First-principles data

δ-Ni2Si(100), Ni termination, with H in a subsurface interstitial site, axes b < a < c, the most weakly bound atom of an adsorbed layer of 9.6 H atoms/nm² (5 per cell), with the others left on the surface, most stable site 2.15 to 4.3 Å deep | rev-vdW-DF2 | max. host atom displacement (combined effect of all H in the cell) 0.25 Å | energy needed to deform the host lattice to accommodate all H atoms in the cell 0.44 eV
γ-TiAl(110), Al termination, with O in a subsurface interstitial site, indices of the four-atom cell, the most weakly bound atom of an adsorbed layer of 10.2 O atoms/nm² (7 per cell), with the others left on the surface, most stable site 2.15 to 5 Å deep | rev-vdW-DF2 | max. host atom displacement (combined effect of all O in the cell) 0.61 Å | energy needed to deform the host lattice to accommodate all O atoms in the cell 2.12 eV
atomic H on the Al-terminated θ-CuAl2(001) surface, 1.4 H atoms/nm², most stable site | rev-vdW-DF2 | max. host atom displacement 0.48 Å | lattice distortion energy of the host 0.16 eV
Cl at a subsurface interstitial site of Mo(100), 1.3 Cl atoms/nm², most stable site 2.15 to 4.3 Å deep | rev-vdW-DF2 (remark: metastable, as a structure with a displaced host atom lies over 1 eV lower) | max. host atom displacement 0.89 Å | lattice distortion energy of the host 4.44 eV